Simulation summary

compound & symmetry & case & functional & remark & result \\
\hline
BaLaAu2Zn2 & P-3m1 & Al substituting for Zn, 1 in 8 & PBEsol & - & energy of substitution -0.10 eV \\
YCo$_{2}$In & Pmma, orthorhombic & - & r2SCAN & - & a-axis length 4.974 Å; unit-cell edge length b 4.019 Å; c-axis length 7.261 Å \\
Ti$_{4}$Ru$_{8}$Sn$_{3}$Ge & Pm$\bar{3}$m, cubic & - & SOGGA & doubtful: it includes the strain energy of another functional's geometry & ΔE$_{f}$ -0.64 eV atom⁻¹ \\
Si$_{2}$C(110) surface & P2/m, monoclinic & d$_{slab}$ = 7.7 Å & PBEsol & - & theoretical VBM–CBM gap 0.00 eV \\
CaRhSi(100) surface & P4/nmm, tetragonal & d$_{slab}$ = 6.1 Å & r2SCAN & - & WF 3.52 eV \\
ZnIn2SiO6 & R-3 & Ga substituting for Zn, 1 in 4 & HSE06 & - & theoretical largest gap near E$_{F}$ 3.063 eV; theoretical electronic gap between occupied and empty levels 0.000 eV \\
GeTe2 & - & (001) film, about 12 Å thick & PBEsol & - & a-axis length 6.297 Å; unit-cell edge length b 6.297 Å; avg. NN distance r$_{NN}$ 2.623 Å; vertical distance between the top and bottom atoms 9.632 Å \\
MgNiF5 & C2/c & - & CAM-B3LYP & not the ground state; doubtful & theoretical largest gap near E$_{F}$ 6.175 eV \\